DFT results

Task: estimate the r²SCAN+rVV10 with HSE06 band edges result for a Bi2Se3/MoSi2N4 van der Waals heterostructure (remark: this method failed a lab check: barrier for holes).
Answer: valence band offset Ev(bottom layer) − Ev(top layer) 0.305 eV